Computed values

With r2SCAN, we obtain for a Ga atom (bonded to 5 O; to 4 O without the defect; 3.66 Å from the defect) at interstitial H (charge -1; as H on metal; nearest metals Ga at 1.6 Å, Zn at 2.5 Å, Zn at 3.0 Å, Zn at 3.1 Å and Zn at 3.2 Å) in amorphous gallium-zinc oxide (2:1 Ga:Zn) (remark: such values missed their lab check; a learned potential made the glass; usually not the lowest form at this charge) a quadrupole coupling C_Q of ⁷¹Ga of 7.1 MHz and a field-gradient asymmetry η of 0.77. Calculations on a Ga atom (bonded to 5 O at 1.88 to 2.02 Å) in a-Ga2O3 (defect-free, quenched sample 6) with r2SCAN with semicore states (remark: such values missed their lab check; a learned potential made the glass; the sign means little, as η is near 1) yield a quadrupole coupling C_Q of ⁷¹Ga of -13.6 MHz. Calculations on a Ga atom (bonded to 5 O; 3.00 Å from the defect) at an O vacancy holding two H (charge 0; as two H on metals; the missing O was bonded to 1 In and 2 Ga; nearest metals Ga at 2.0 Å, In at 2.0 Å, Ga at 2.4 Å, Ga at 3.0 Å and Ga at 3.2 Å) in amorphous In-Ga oxide (In:Ga = 1:5) with r2SCAN (remark: such values missed their lab check; a learned potential made the glass) yield a quadrupole coupling C_Q of ⁷¹Ga of 42.4 MHz and a field-gradient asymmetry η of 0.64. With r2SCAN, we obtain for a Ga atom (bonded to 5 O; 3.49 Å from the defect) at an O vacancy holding two H (charge 0; as two H on metals; the missing O was bonded to 3 Ga; nearest metals Ga at 1.7 Å, Ga at 1.9 Å, Ga at 2.3 Å, Ga at 3.3 Å and Ga at 3.4 Å) in amorphous gallium-zinc oxide (5:1 Ga:Zn) (remark: such values missed their lab check; a learned potential made the glass) a quadrupole coupling C_Q of ⁷¹Ga of 9.8 MHz and a field-gradient asymmetry η of 0.34.